Calculated properties

1. O-terminated diamond(100)–Zr2Ni interface: r2SCAN with HSE06 band edges (remark: this method failed its lab check) n-type barrier height 3.01 eV, p-type barrier height 2.28 eV
2. AuAl2(111)/ML MoSSe (S side down): r2SCAN+rVV10 with HSE06 band edges (remark: this method failed a lab check: a barrier's change between two contacts, against spectra) n-type barrier height 0.385 eV, p-type barrier height 1.562 eV